First-principles data

Formula & Space group & Theory & Result \\
\hline
B$_{2}$GeRu$_{5}$Zr$_{2}$ & P4/mbm, tetragonal & r2SCAN & mean Bader charge (Zr) 1.70 e; mean Bader charge (Ru) -0.55 e; mean Bader charge (Ge) 0.08 e; mean Bader charge (B) -0.36 e \\
Be4H7Cl & Pmn21 & r2SCAN & mean Bader charge (Be) 1.67 e; mean Bader charge (H) -0.83 e; mean Bader charge (Cl) -0.87 e \\